Formula, Space group, Case, Method, Remark, Result
TaC, Fm3̄m, "freestanding (100) thin film (t = 0.22 nm), 1-atomic-layer slab, [011] transport direction, 300 K", PBEsol on rescaled r²SCAN geometries, not checked against measurements, conductance per unit width in the ballistic limit (Fermi energy shifted by -0.2 eV) 2.35 G₀/nm; conductance per unit width in the ballistic limit (Fermi energy shifted by -0.1 eV) 2.30 G₀/nm; conductance per unit width in the ballistic limit (Fermi energy shifted by +0.1 eV) 2.62 G₀/nm; conductance per unit width in the ballistic limit (Fermi energy shifted by +0.2 eV) 2.83 G₀/nm
Sc(cyclo[CCHCHCHCH]) adsorbed on Al/Sc-terminated Al3Sc(111) precovered with 6.9 Sc per nm², -, surface cell area 1.16 nm², rev-vdW-DF2, -, "d_min(Sc–Al), adsorbate Sc to surface Al 2.77 angstrom; nearest-neighbour distance from adsorbate Sc to surface Sc 3.20 angstrom; d_min(C–Sc), adsorbate C to surface Sc 2.30 angstrom; longest scandium-carbon bond length in the adsorbate 2.61 angstrom; max. C-C bond length (adsorbate) 1.46 angstrom"
In_n cluster (n = 6) adsorbed on a 1T-phase SnS₂ monolayer, -, "lowest-energy structure found, unreacted with the surface", rev-vdW-DF2, "the same calculation in r2SCAN+rVV10 missed its lab check; a larger cell may hold a lower, longer shape; rests on an intact structure that is metastable against reacting with the surface", "E_b/n relative to isolated adatoms (positive = attractive) -0.19 eV; E_detach (one atom to an isolated adatom) 0.01 eV; cohesive energy per atom of the adsorbed cluster, including its bonding to the surface, vs. free atoms (positive = bound) 2.36 eV"
Ru(101̄0) with 1.1×10¹⁴ Cl/cm² on its terrace, -, "etch step *RuO3 + *Cl → RuO3Cl(g) (the Ru is an adatom, and takes Cl from the terrace), 0.92 nm² surface cell", r²SCAN+rVV10, r2SCAN+rVV10's magnetism here may be an artefact; the saddle may be that of another motion, Bader charge of the reacting Cl at the TS -0.48 e
amorphous oxide of Ga and Zn in the atomic ratio 5:1, -, "O atom (neighbours Ga at 1.84 Å (which has 4 O), Zn at 2.04 Å (3 O), Zn at 2.06 Å (4 O), Zn at 2.10 Å (5 O); 2.65 Å from the defect) at an O vacancy (charge 0; the missing O was bonded to 1 Ga and 2 Zn; nearest metals Ga at 1.5 Å, Zn at 1.6 Å, Zn at 2.5 Å, Ga at 3.2 Å and Ga at 3.5 Å), 1 eV line broadening, absolute energy scale set by the measured peak of ZnO", r²SCAN with half a core hole, not checked against measurements; a learned potential made the glass, "O K-edge XAS peak cross-section (1st of 4 peaks) 1.18 Mb; O K-edge XAS intensity at the top of peak 2 of 4 (as a cross section) 1.01 Mb; peak absorption cross section σ_peak at the oxygen K edge (3rd peak out of 4) 0.83 Mb; O K-edge NEXAFS peak height (absolute cross section, 4th of 4 peaks) 0.40 Mb"
MoSi₂, I4/mmm, "vacancy-mediated rhodium diffusion, starting pair Rh_Si–V_Si, lowest pair with Rh at Mo's site, elemental or spontaneous-vacancy rich limits, no competing compounds", RPBE on r²SCAN geometries, the same calculation in r2SCAN missed its lab check; may not be converged with the cell's size; an upper bound; diffusion in real samples may be far faster, Mo-rich activation energy for diffusion via equilibrium vacancies 1.81 eV; Si-rich activation energy for diffusion via equilibrium vacancies 2.50 eV
Si-I, -, "Crᵢ–Al(Si) complex, lowest-energy structure taken separately for each charge", DD-r²SCAN, -, "relaxation volume of the defect with charge 0 12.2 Å3; strain derivative of the formation energy in charge state 0 under tensile biaxial strain in the (001) plane -95 meV/%; lowest slope of formation energy vs. tensile strain among defect orientations, uniaxial stress along [110], charge 0 -52 meV/%; highest slope of formation energy vs. tensile strain among defect orientations, uniaxial stress along [110], charge 0 -38 meV/%"
"O_i defect in amorphous In-Zn oxide, cation ratio In:Zn = 1:2", -, -, HSE, a learned potential made the glass; not checked against measurements; it may sooner change its charge at most sites; a lower hop is often missed, "standard deviation over sites of the lowest single-hop barrier (charge 0, the O-O bond passes to another pair of O) 0.22 eV"
RuO adsorbed on Al/Ru-terminated RuAl(110), -, -, RPBE//rev-vdW-DF2, "the same calculation in rev-vdW-DF2 missed its lab check; some starts fell apart, so it may be short-lived", formation energy referenced to solid Ru and gas-phase H₂O and H₂ 1.30 eV
Al2SbAs, P-4m2, "interstitial Cr, an ordered alloy, in the growth that favours it most, with chemical potentials relative to the elements of -0.13 eV for Cr", r²SCAN+rVV10 with HSE06 band edges, a lower state may be missing; an unsure finite-size correction; not checked against measurements, formation energy E_f of the defect with charge +3 for a Fermi level at the top of the valence band 0.96 eV
Zr, P6₃/mmc, "vacancy-mediated gold diffusion, substituting for Zr, as a complex with a vacant Zr site", r²SCAN, -, magnetic moment of Au at the transition state 0 μB; transition-state relaxation volume -15.2 Å3; shortest Au–Zr separation in the transition-state geometry 2.75 angstrom
"aqueous cleavage of the Si-C bond of Si(OH)₃-CF₃ (a cluster model of a low-k film, as made or after a plasma) by acid hydrolysis with H₃O⁺", -, "3 additional explicit water molecules, 1 M etchant, associative pathway, not the lowest path found", LC-ωPBE-D3(BJ)/SMD//B3LYP-D4, "this method missed its lab check; probably too high, as the hydronium must stay beside the bond", activation free energy at 25 °C (largest rise from the reactants or any earlier minimum) 170.2 kJ mol⁻¹
"(Mg, W) co-doped CaTiO₃ perovskite (1 Mg and 1 W on Ti sites per 8 f.u.)", -, "lowest-energy configuration found, zero stress, space group P1, pseudocubic axes with a ≤ b ≤ c", GGA-PBEsol, the same calculation in PBEsol on the r2SCAN+rVV10 structure missed its lab check, ε_∞ along a 5.72; ε^∞_bb 5.77; ε_∞ along c 5.68
B diffusion along the coincidence interface of Cu(111) with Ta-terminated WC-type TaN(0001), -, "4:3 surface unit cells, twist angle 30°, in-plane strain in TaN of -0.6% and -0.6%", GGA-PBEsol, the same calculation in r2SCAN missed its lab check; an idealized interface, "ΔE_seg (reference: most stable solute site in bulk Cu, negative = segregation favored) -1.41 eV"
the reaction Ni(CH2CHCH2)(Cp)* → Ni(cyclo[CCHCHCHCH])(CH2CHCH2)* + H* on Ni-terminated δ-Ni2Si(100) (axes b < a < c) precovered with 4.8 I per nm², -, 1.05 nm² cell, harmonic transition-state theory on RPBE//rev-vdW-DF2, "the layer rearranges into a higher form than its reference, and a lower one may exist; may be too fast, as any rise to the separated fragments isn't counted; the reactant is unbound in this method, so this means little", log10(k_f/s⁻¹) at 200 °C -17.5; log10(k_f/s⁻¹) at 300 °C -12.4; log10(k_f/s⁻¹) at 400 °C -8.8
reaction Ir(acac)(CO)2* + O* → Ir(CO)2* + CH3C(O)2CHC(CH3)O* on Ir(100), -, acac: acetylacetonate, harmonic transition-state theory on rev-vdW-DF2, "this method missed its lab check on barriers; only an estimate, as no saddle converged", "log10 of the site-normalized forward rate constant in s⁻¹ at unit coverages, 200 °C 4.0; log10 of the site-normalized forward rate constant in s⁻¹ at unit coverages, 300 °C 5.8; log10 of the site-normalized forward rate constant in s⁻¹ at unit coverages, 400 °C 7.0; log₁₀(k_−1/s⁻¹), reverse step, per site with θ = 1 for each reacting adsorbate, T = 300 °C 4.8"